[LDA] hexagonal BaGeAs [P-6m2, no. 187], (11-20) slab, 4.6 Å film: E_surf = 0.54 J/m2
[HSE06] tetragonal Ti5Ga3 [I4/mcm, no. 140], (1 0 1) slab, 4.4 Å film (remark: doubtful: it includes the strain energy of another functional's geometry): E_surf = 1.80 J/m2
[HSE06] orthorhombic Na4TlI5 [Immm, no. 71], (0 1 0) slab, 13.2 Å film: E_surf = 0.07 J/m2
[LDA] hexagonal Nb2Co3Sn [P63/mmc, no. 194], (10-10) slab, 8.6 Å film (remark: doubtful: it includes the strain energy of another functional's geometry): E_surf = 3.01 J/m2
[HISS] tetragonal Ru2CoAl2 [I4/mmm, no. 139], (1 0 1) slab, 9.0 Å film (remark: doubtful: it includes the strain energy of another functional's geometry): E_surf = 2.60 J/m2
[PET-MAD-S 1.6 (machine-learned potential)] ScZr4Cu [P4/mmm], (110) surface, 8.9 Å film: E_surf = 1.59 J/m2
[EAM (force field)] orthorhombic Ta3Pd [Cmmm, no. 65], (1 0 0) slab, 6.9 Å film: E_surf = 2.17 J/m2
[PBEsol] Li3SmBi2 [P-3m1], (11-20) surface, 9.4 Å film: E_surf = 0.70 J/m2
[PBEsol] trigonal Pb2CdSTe2 [P-3m1, no. 164], (11-20) slab, 4.3 Å film: E_surf = 0.20 J/m2
[BLYP] tetragonal LaFeIrSi2 [I-4m2, no. 119], (1 0 0) slab, 12.2 Å film (remark: doubtful: it includes the strain energy of another functional's geometry): E_surf = 1.31 J/m2
[LDA] monoclinic Au3Ag2In2 [C2/m, no. 12], (0 0 1) slab, 13.2 Å film (remark: doubtful: it includes the strain energy of another functional's geometry): E_surf = 1.24 J/m2
[optPBE-vdW] tetragonal Ta4RhCo [P4/mcc, no. 124], (1 0 1) slab, 7.8 Å film (remark: doubtful: it includes the strain energy of another functional's geometry): E_surf = 2.67 J/m2
[PBEsol] orthorhombic Ca2Zn3Ge [Pmc21, no. 26], (1 1 0) slab, 3.8 Å film: E_surf = 1.17 J/m2
[r²SCAN+SOC] cubic CaLaPdAu [F-43m, no. 216], (1 1 0) slab, 7.6 Å film: E_surf = 0.82 J/m2
[PBEsol+D3(BJ)] orthorhombic potassium cyanide [Pmmn, no. 59], (0 0 1) slab, 15.8 Å film (remark: doubtful: it includes the strain energy of another functional's geometry): E_surf = 0.39 J/m2
[r2SCAN] CaInF6 [Fm-3m], (001) surface, 8.6 Å film: E_surf = 0.29 J/m2
[PBEsol] tetragonal ZrNbN [P4/nmm, no. 129], (1 0 1) slab, 9.1 Å film: E_surf = 2.75 J/m2
[SevenNet-l3i5 (machine-learned potential)] rhombohedral Ti2V2C3N [R-3m, no. 166], (11-20) slab, 4.4 Å film: E_surf = 3.18 J/m2
[SOGGA] trigonal YSc2S3 [P-3m1, no. 164], (11-20) slab, 3.7 Å film (remark: doubtful: it includes the strain energy of another functional's geometry): E_surf = 1.20 J/m2
[r²SCAN+SOC] MgPt5Zn4 [P4/mmm], (101) surface, 8.5 Å film (remark: doubtful: it includes the strain energy of another functional's geometry): E_surf = 1.84 J/m2
[r²SCAN+rVV10] C54 titanium digermanide, (0 1 0) slab, 10.7 Å film (remark: doubtful: it includes the strain energy of another functional's geometry): E_surf = 1.55 J/m2
[r²SCAN+D3(BJ)] monoclinic Hf5C4N [C2/m, no. 12], (1 0 0) slab, 9.4 Å film (remark: doubtful: it includes the strain energy of another functional's geometry): E_surf = 4.61 J/m2
[HSE06] monoclinic Y2Sc5N7 [C2/m, no. 12], (0 0 1) slab, 14.3 Å film: E_surf = 1.85 J/m2
[HSE06] HfNb2VC4 [I4/mmm], (100) surface, 11.1 Å film (remark: doubtful: it includes the strain energy of another functional's geometry): E_surf = 1.51 J/m2
[PET-MAD-S 1.6 (machine-learned potential)] monoclinic Zr2Pt2Ga [C2/c, no. 15], (1 0 0) slab, 17.7 Å film: E_surf = 1.95 J/m2
[r2SCAN] orthorhombic zinc metagermanate [Pnma, no. 62], (0 0 1) slab, 7.5 Å film: E_surf = 1.38 J/m2
[r2SCAN] orthorhombic Ir3B2 [Fdd2, no. 43], (0 1 0) slab, 12.0 Å film: E_surf = 2.76 J/m2
[r²SCAN+D3(BJ)-ATM] monoclinic CsRbIn2O2 [Cm, no. 8], (0 1 0) slab, 5.3 Å film (remark: doubtful: the cells may differ in a second way, such as a distortion that only some of them made, so their differences needn't come from the stated change): E_surf = 0.37 J/m2
[PBEsol] tetragonal Nb8Pt [I4/mmm, no. 139], (1 0 0) slab, 9.7 Å film: E_surf = 3.10 J/m2
[HSE06] HfCoSi [Pnma], (001) surface, 7.0 Å film (remark: doubtful: it includes the strain energy of another functional's geometry): E_surf = 2.93 J/m2
[PET-OMat-S (machine-learned potential)] tetragonal LaPt3Sb [I4mm, no. 107], (1 0 0) slab, 10.4 Å film: E_surf = 0.82 J/m2
[vdW-DF3-opt2] orthorhombic Ta3MoSi2 [Fmm2, no. 42], (1 1 0) slab, 6.5 Å film (remark: doubtful: it includes the strain energy of another functional's geometry): E_surf = 2.66 J/m2